Calculated properties

GGA-PBE gives AgCuO₂ [C2/m] a formation energy from the elements of -0.34 eV atom⁻¹.
GGA-PBE predicts that CaNiN [P4₂/mmc] has a magnetic moment per atom of 0.00 Bohr magnetons per atom.
r2SCAN+rVV10 gives AuTaN2 [R-3m] a formation energy from the elements of -0.63 eV atom⁻¹.
r²SCAN predicts that Co₂PtO₅ [C2/c] has a ρ of 8.49 g/cm³, a ΔE vs. competing phases of 94 meV atom⁻¹ and a cohesive energy of 4.64 eV atom⁻¹.
r2SCAN+rVV10 predicts that α-MnTe [P6₃/mmc] has a formation energy from the elements of -0.56 eV atom⁻¹. In the lab, it shows a formation enthalpy of -111.3 kJ/mol (NiAs type).
r²SCAN gives CaLaMn₂Si₂ [P4mm] a volume of 21.4 Å³ per atom.
r²SCAN predicts that KMnRhS₃ [Cmcm] has a volume of 20.6 Å³ per atom.
GGA-PBE gives K4ZnCrSe4 [Cmme] a magnetic moment per atom of 0.00 Bohr magnetons per atom.
r²SCAN predicts that Ca2Bi2O7 [Fd-3m] has a calculated band gap of 0.00 eV.
GGA-PBE predicts that Ba2DyGaS5 [Cmc21] (remark: 4f moments left out) has a magnetic moment per atom of 0.00 Bohr magnetons per atom.
r²SCAN predicts that La₂MgO₄ [P4₂/ncm] has a volume of 13.8 Å³ per atom.
r²SCAN gives Sc₂MnFeC₂ [P4̄2m] a ρ of 4.51 g/cm³, a cohesive energy of 5.54 eV atom⁻¹ and a DOS at the Fermi level of 0.245 per eV per atom.